formula & space group & functional & result \\
\hline
Li4Au3I13 & P23 & GGA-PBE & crystallographic density D$_{x}$ 2.69 g cm⁻³; decomposition energy ΔE$_{d}$ (compound minus competing phases) 50 meV atom⁻¹; cohesive energy E$_{c}$ 2.12 eV atom⁻¹ \\
TiLaRbO$_{4}$ & P4/nmm & r²SCAN & crystallographic density D$_{x}$ 5.16 g cm⁻³; decomposition energy ΔE$_{d}$ (compound minus competing phases) 36 meV atom⁻¹; cohesive energy E$_{c}$ 6.15 eV atom⁻¹ \\
CaTl$_{2}$F$_{4}$ & Pbam & r²SCAN & crystallographic density D$_{x}$ 6.53 g cm⁻³; decomposition energy ΔE$_{d}$ (compound minus competing phases) 50 meV atom⁻¹ \\
Sn$_{2}$NiCa$_{2}$ & C2/m & r²SCAN & crystallographic density D$_{x}$ 5.08 g cm⁻³; decomposition energy ΔE$_{d}$ (compound minus competing phases) -2 meV atom⁻¹; cohesive energy E$_{c}$ 3.67 eV atom⁻¹; density of states at the Fermi level 0.48 per eV per atom \\
Pd3Pt & I4/mmm & r²SCAN & crystallographic density D$_{x}$ 14.20 g cm⁻³; decomposition energy ΔE$_{d}$ (compound minus competing phases) 4 meV atom⁻¹; cohesive energy E$_{c}$ 4.52 eV atom⁻¹; density of states at the Fermi level 1.17 per eV per atom \\
TaW4Sb4 & I4/m & r²SCAN & crystallographic density D$_{x}$ 12.94 g cm⁻³; cohesive energy E$_{c}$ 5.31 eV atom⁻¹; density of states at the Fermi level 0.363 per eV per atom \\
PtRb$_{2}$N$_{2}$ & Immm & r2SCAN+rVV10 & crystallographic density D$_{x}$ 5.25 g cm⁻³; decomposition energy ΔE$_{d}$ (compound minus competing phases) 261 meV atom⁻¹; cohesive energy E$_{c}$ 3.49 eV atom⁻¹ \\
YCoSi3 & I4mm & r²SCAN & crystallographic density D$_{x}$ 4.98 g cm⁻³; cohesive energy E$_{c}$ 5.19 eV atom⁻¹; density of states at the Fermi level 0.282 per eV per atom \\
Cs4Ni2Co2O9 & P-3m1 & r²SCAN & crystallographic density D$_{x}$ 4.21 g cm⁻³; decomposition energy ΔE$_{d}$ (compound minus competing phases) 93 meV atom⁻¹; cohesive energy E$_{c}$ 4.06 eV atom⁻¹ \\
TaK$_{3}$Te$_{4}$ & I$\bar{4}$3m & GGA-PBE & crystallographic density D$_{x}$ 4.14 g cm⁻³; decomposition energy ΔE$_{d}$ (compound minus competing phases) -42 meV atom⁻¹; cohesive energy E$_{c}$ 3.33 eV atom⁻¹ \\
CuTlCs$_{2}$F$_{6}$ & Fm$\bar{3}$m & r²SCAN & crystallographic density D$_{x}$ 5.85 g cm⁻³; decomposition energy ΔE$_{d}$ (compound minus competing phases) 26 meV atom⁻¹ \\
Be$_{2}$Sc$_{2}$C$_{2}$S & R$\bar{3}$m & r²SCAN & crystallographic density D$_{x}$ 3.37 g cm⁻³; cohesive energy E$_{c}$ 5.81 eV atom⁻¹ \\
NiHgK$_{2}$F$_{6}$ & Fm$\bar{3}$m & r2SCAN+U & crystallographic density D$_{x}$ 4.87 g cm⁻³; decomposition energy ΔE$_{d}$ (compound minus competing phases) 29 meV atom⁻¹ \\
TlRbH$_{2}$ & Cmcm & r²SCAN & crystallographic density D$_{x}$ 4.97 g cm⁻³; decomposition energy ΔE$_{d}$ (compound minus competing phases) 49 meV atom⁻¹; cohesive energy E$_{c}$ 1.96 eV atom⁻¹; density of states at the Fermi level 0.01 per eV per atom \\
hafnium germanate (HfGeO$_{4}$) & I4$_{1}$/amd & GGA-PBE & crystallographic density D$_{x}$ 7.29 g cm⁻³; decomposition energy ΔE$_{d}$ (compound minus competing phases) 2 meV atom⁻¹; cohesive energy E$_{c}$ 6.31 eV atom⁻¹ \\
RuAgF$_{6}$ & R$\bar{3}$ & GGA-PBE & crystallographic density D$_{x}$ 3.92 g cm⁻³; decomposition energy ΔE$_{d}$ (compound minus competing phases) -110 meV atom⁻¹; cohesive energy E$_{c}$ 3.67 eV atom⁻¹ \\